Calculations on the initial uptake of RuO4 after the inhibitor 1,3-dimethylimidazol-2-ylidene (100 Pa; a layer with a one-molecule gap in each cell wherever it stays) on clean Ru(0001) vs. SiOCH modelled as methylated a-SiO2 with 2.8 Si-CH3/nm² and 1.4 OH/nm² (precursor at 10 Pa) with transition-state theory on rev-vdW-DF2//r2SCAN+rVV10 (no better than guessing on published processes) (remark: this method missed its lab check on sticking probabilities; first steps on ideal surfaces, not a film's selectivity; one patch of a glass that a learned potential made; the slab may have a lower form; this approach missed its lab check on selectivity; uptake on Ru(0001) may be too high; uptake on SiOCH may be too low) yield a log10 of the uptake rate ratio of Ru(0001) to SiOCH at 150 °C of 13.8, a log10 of the uptake rate ratio of Ru(0001) to SiOCH at 250 °C of 11.9 and a log10 of the uptake rate ratio of Ru(0001) to SiOCH at 350 °C of 10.6.